DFT results

- Pd5Ge in No. 155: r²SCAN formation energy -0.23 eV atom⁻¹
- LiRh2Sn in No. 225: PBEsol+SOC DOS within ~0.2 eV of E_F 0.311 states/eV per atom, mean Fermi velocity ⟨v_F⟩ 7.178 10⁵ m/s
- cubic boron arsenide, uniaxially strained by -0.8% along [110]: DD-RSH-CAM theoretical direct band gap 4.000 eV; vs experiment: unstrained BAs (F-43m): smallest direct gap = 4.12 eV (298 K, ellipsometry)
- W4Nb2C3Si3 in P3m1: HSE06 average volume per atom 12.8 Å^3/atom
- Ba4AgZn in No. 123: vdW-DF-cx DOS within ~0.2 eV of E_F 1.117 states/eV per atom
- Na2GeTeO6 in R-3: PBEsol (remark: doubtful) relative permittivity ε_r (electronic contribution, averaged over directions) 4.828, static refractive index n(0) averaged over directions 2.197
- WMoGe4 in No. 123: rMS-RPBEl average volume per atom 15.0 Å^3/atom
- LiLa2AuO2Te2 in No. 115, +0.75% isotropic strain within the (001) plane: r2SCAN+D3(BJ) average volume per atom 21.5 Å^3/atom
- LiSn in P2/m: HSE06 (remark: doubtful: it includes the strain energy of another functional's geometry) formation energy -0.32 eV atom⁻¹; vs experiment: LiSn (ζ): formation enthalpy = -70.2 kJ/mol
- CaRhSi3 in I4mm: PET-OMAD-S (machine-learned potential) lowest zone-center optical phonon frequency (negative if imaginary) 139.8 cm^-1
- BaRu2C2 in I4/mmm: HSE06 average volume per atom 16.3 Å^3/atom
- Ti4IrAu in No. 123, fixed Ti4IrCu cell: HSE06 (remark: without LO-TO splitting) ω_max(Γ) 382 cm^-1
- MgCdSe2 in R3m, on the lattice of MgZnSe2: DD-PBE0+SOC theoretical VBM–CBM gap 2.75 eV
- InGeSb in No. 8, fixed InGeBi cell: LDA DOS within ~0.2 eV of E_F 0.541 states/eV per atom, mean Fermi velocity ⟨v_F⟩ 9.340 10⁵ m/s
- Ta3W5 in Im-3m: r²SCAN average volume per atom 16.5 Å^3/atom
- InAlO3 in No. 160, uniaxially strained by +0.5% along [11-20]: r2SCAN+rVV10 strain energy per atom 0.163 meV atom⁻¹, applied uniaxial stress (σ > 0 for tension) 1.085 GPa